DFT results

We ran LAK on r2SCAN geometries on a Ga atom (bonded to 5 O; 3.79 Å from the defect) at interstitial H (charge -1; as a hydroxyl; nearest metals Ga at 2.4 Å, Ga at 2.5 Å, Zn at 2.8 Å, Ga at 2.9 Å and Ga at 3.0 Å) in amorphous GaZnO_x (Ga/Zn = 5/1) (remark: such values missed their lab check; a learned potential made the glass; metals trap two of the electrons; includes a lasting rearrangement of the glass) and found that its ⁷¹Ga QCC (C_Q) is 18.7 MHz. When a Ga atom (bonded to 4 O; 3.94 Å from the defect) at interstitial H (charge +1; as a hydroxyl; nearest metals Ga at 2.5 Å, Ga at 2.6 Å, Ga at 2.7 Å, Zn at 2.9 Å and Ga at 2.9 Å) in amorphous GaZnO_x (Ga/Zn = 2/1) is calculated with r2SCAN (remark: such values missed their lab check; a learned potential made the glass; includes a lasting rearrangement of the glass), the ⁷¹Ga QCC (C_Q) is -8.7 MHz and the quadrupole asymmetry parameter η is 0.83. When a Ga atom (bonded to 4 O at 1.83 to 1.91 Å) in non-crystalline In–Ga–Zn oxide with [In]:[Ga]:[Zn] = 1:4:1 (melt-quench model no. 5, without defects) is calculated with r2SCAN (remark: such values missed their lab check; a learned potential made the glass; the sign means little, as η is near 1), the ⁷¹Ga QCC (C_Q) is -15.4 MHz and the quadrupole asymmetry parameter η is 0.93. When a Ga atom (bonded to 5 O; 3.16 Å from the defect) at an O vacancy holding one H (charge +1; as H on metal; the missing O was bonded to 3 Ga; nearest metals Ga at 1.5 Å, Ga at 1.9 Å, Ga at 3.4 Å, Ga at 3.6 Å and Ga at 3.6 Å) in amorphous In-Ga oxide (In:Ga = 1:5) is calculated with HSE06 on r2SCAN geometries (remark: such values missed their lab check; a learned potential made the glass; includes a lasting rearrangement of the glass; the sign means little, as η is near 1), the ⁷¹Ga QCC (C_Q) is -15.6 MHz. We ran r2SCAN on a Ga atom (bonded to 5 O at 1.86 to 2.02 Å) in Ga2O3 (amorphous) (melt-quench model no. 6, without defects) (remark: such values missed their lab check; a learned potential made the glass) and found that its ⁷¹Ga QCC (C_Q) is -11.8 MHz and its quadrupole asymmetry parameter η is 0.72.